OFR2 gives Fe7Pt (space group Pmmm) (remark: doubtful: it includes the strain energy of another functional's geometry) an E_form of -0.02 eV per atom.

WC predicts that Pd3Se2 (space group Cmcm) (remark: doubtful: it includes the strain energy of another functional's geometry) has an E_form of -0.25 eV per atom.

MACE-MPA-0 (machine-learned potential) gives Ru4Co5Ni (space group P-6m2) an E_form of 0.12 eV per atom.

vdW-DF2 gives ordered InSe1.25S0.75 (space group Cm) (33% unlike-species pairs, Cm ordering) (remark: doubtful: it includes the strain energy of another functional's geometry) an E_form of -0.30 eV per atom.

r²SCAN gives Hg7S2Te5 (space group R3m) an E_form of -0.16 eV per atom.

MS2 gives SnTeSe4 (space group C2/m) (remark: doubtful: it includes the strain energy of another functional's geometry) an E_form of -0.19 eV per atom.

GGA-PBEsol gives Ti3Ru3C4 (space group P3m1) an E_form of -0.02 eV per atom.

r²SCAN predicts that Y2CoRu2 (space group Immm) has an E_form of -0.26 eV per atom.